a learned potential, quasi-harmonic to first order, on a structure that the potential relaxed and DFT didn't run on AuPdTa in Pnma, No. 62 finished: direction-averaged linear CTE at 300 K (MLIP) = 8.7 ppm/K, average linear CTE (300–1000 K, MLIP) = 8.9 ppm/K, thermodynamic Grüneisen parameter at 300 K computed with a machine-learned interatomic potential = 2.30, MLIP-predicted isochoric thermal pressure coefficient at 300 K = 5.75 MPa/K, MLIP-predicted coefficient of thermal expansion αa at 300 K = 18.0 ppm/K, linear thermal expansion coefficient along the b axis at 300 K from a machine-learned potential = 0.4 ppm/K